Computed values

## C14H8Br2 (C2/c, no. 15)
r2SCAN+rVV10 results
conduction-band effective mass along the bc-plane normal: 2.1 m_0
electron m* (∥ b): 3.3 m_0
electron effective mass along [001]: 11 m_0